DFT results

Crystal  Space group  System  Functional  Work function Φ [eV]
Pd3Hg  I4/mmm  (111) facet  DFT-r2SCAN  4.80
WReB  Fmmm  (130) facet  DFT-r2SCAN  4.98
Sr2CuGeSi2  Fmmm  (110) facet  DFT-PBEsol  3.39
Al12Si  Im-3  (111) surface  DFT-r2SCAN  4.21
NiTiTe2  Cmce  (010) surface, no spin  r2SCAN+rVV10  4.75
Sc5Si2Sb2  Cmce  (100) facet  DFT-r2SCAN  4.44
Ho5ZnIn4  P4/mmm  (112) facet  DFT-r2SCAN  3.71
Ca3Pd4As4  Immm  (017) facet  DFT-r2SCAN  4.02
YIrSi  Pnma  (001) facet  DFT (LDA)  3.00
Ru2NbAl  Fm-3m  (211) surface  r2SCAN+rVV10  4.13
ScTi3N  Pm-3m  (111) surface  DFT-r2SCAN  4.02
V2WMo  Fm-3m  (210) surface  DFT-r2SCAN  4.13